Calculated properties

* CdHgSSe [R3m], at 1 GPa: PET-MAD-S 1.6 (machine-learned potential) lowest ω_opt(Γ) (< 0 if imaginary) 22.60 cm^-1
* AlS, sheet: optB88-vdW lowest ω_opt(Γ) (< 0 if imaginary) 84.98 cm^-1
* Pb2SnSe3 [P-3m1, No. 164], at 2 gigapascals: PET-OMAD-S (machine-learned potential) lowest ω_opt(Γ) (< 0 if imaginary) 50.05 cm^-1
* Pb2Si2CGe3 [Cmm2, No. 35]: SevenNet-l3i5 (machine-learned potential) lowest ω_opt(Γ) (< 0 if imaginary) 39.41 cm^-1
* RuNi [P4/mmm, No. 123], +3% [001]/[100] shear strain: PBEsol lowest ω_opt(Γ) (< 0 if imaginary) 176.8 cm^-1
* In3GaSbP3 [R3m, No. 160], (0001) biaxial strain, ε = -0.5%: r2SCAN lowest ω_opt(Γ) (< 0 if imaginary) 58.60 cm^-1
* GeBiSbTe4 [I-4m2, No. 119]: PET-OMat-S (machine-learned potential) lowest ω_opt(Γ) (< 0 if imaginary) -89.13 cm^-1
* PtSe2, sheet, isotropic in-plane strain of -1.5%: PET-MAD-S 1.6 (machine-learned potential) lowest ω_opt(Γ) (< 0 if imaginary) 161.1 cm^-1
* AgCu3O2 [R-3m, No. 166]: SevenNet-0 (machine-learned potential) lowest ω_opt(Γ) (< 0 if imaginary) 77.08 cm^-1
* β-Si3N4 [P63/m]: vdW-DF-cx lowest ω_opt(Γ) (< 0 if imaginary) 169.0 cm^-1
* GeSi2 [I-4m2], +1% biaxial strain in the (001) plane, other dimensions held: GFN1-xTB (tight binding) lowest ω_opt(Γ) (< 0 if imaginary) 84.75 cm^-1
* Al8C3Si3 [C2/m]: PET-OMat-S (machine-learned potential) lowest ω_opt(Γ) (< 0 if imaginary) -86.78 cm^-1
* YBiAl2O6 [R32]: MACE-MPA-0 (machine-learned potential) lowest ω_opt(Γ) (< 0 if imaginary) -95.96 cm^-1
* BP [P-6m2, No. 187], (0001) biaxial strain, ε = +2%: GFN1-xTB (tight binding) lowest ω_opt(Γ) (< 0 if imaginary) -239.8 cm^-1
* YLuO3 [P3m1, No. 156]: MACE-MPA-0 (machine-learned potential) lowest ω_opt(Γ) (< 0 if imaginary) 111.1 cm^-1
* RhCd2 [P4/mmm, No. 123], +1.6% biaxial strain in (001), no Poisson relaxation: PBEsol lowest ω_opt(Γ) (< 0 if imaginary) 79.99 cm^-1
* ordered Sc0.75In0.25N [P4/mmm, No. 123]: PBE lowest ω_opt(Γ) (< 0 if imaginary) 118.0 cm^-1
* Ca3CSe [Pm-3m, No. 221]: PBEsol lowest ω_opt(Γ) (< 0 if imaginary) -38.18 cm^-1
* VAl2 [P6/mmm]: LDA lowest ω_opt(Γ) (< 0 if imaginary) -27.04 cm^-1
* Mg3SnGe2Si2N8 [P1, No. 1]: PET-OMat-S (machine-learned potential) lowest ω_opt(Γ) (< 0 if imaginary) 116.7 cm^-1
* CrMoC2 [Pmm2, No. 25]: SevenNet-l3i5 (machine-learned potential) lowest ω_opt(Γ) (< 0 if imaginary) 134.4 cm^-1
* Cs2MgS2O6 [R-3m]: PBEsol lowest ω_opt(Γ) (< 0 if imaginary) 79.37 cm^-1
* ordered HgS0.75Se0.25 [P3m1, No. 156]: SevenNet-l3i5 (machine-learned potential) lowest ω_opt(Γ) (< 0 if imaginary) 19.94 cm^-1
* GaBP2 [R3m, No. 160]: MACE-MPA-0 (machine-learned potential) lowest ω_opt(Γ) (< 0 if imaginary) 118.3 cm^-1
* PbFBr [P4/nmm]: PBEsol lowest ω_opt(Γ) (< 0 if imaginary) 41.66 cm^-1, ε∞ (isotropic average) 5.538, long-wavelength refractive index n∞ averaged over polarisation directions 2.353
* rorisite (CaFCl): SevenNet-l3i5 (machine-learned potential) lowest ω_opt(Γ) (< 0 if imaginary) 126.5 cm^-1
* KLiTe [P4/nmm], +3% biaxial strain in the (001) plane: PBEsol lowest ω_opt(Γ) (< 0 if imaginary) 69.24 cm^-1, ε∞ (isotropic average) 4.565, long-wavelength refractive index n∞ averaged over polarisation directions 2.136, refractive index difference ne − no -0.099
* In3P2As [P3m1, No. 156], (0001) biaxial strain, ε = +1.5%: GFN1-xTB (tight binding) lowest ω_opt(Γ) (< 0 if imaginary) 30.85 cm^-1
* SnO, sheet, +4.8% uniaxial strain along a shortest lattice vector, other dimensions held: PET-OMAD-S (machine-learned potential) lowest ω_opt(Γ) (< 0 if imaginary) 102.3 cm^-1
* Ga2TeS [R-3m]: PBE lowest ω_opt(Γ) (< 0 if imaginary) 60.05 cm^-1
* W3MoGeSi7 [Cm, No. 8]: SevenNet-l3i5 (machine-learned potential) lowest ω_opt(Γ) (< 0 if imaginary) 103.7 cm^-1
* PdNi6AgIn4 [Pmm2, No. 25]: PET-OMat-S (machine-learned potential) lowest ω_opt(Γ) (< 0 if imaginary) -34.19 cm^-1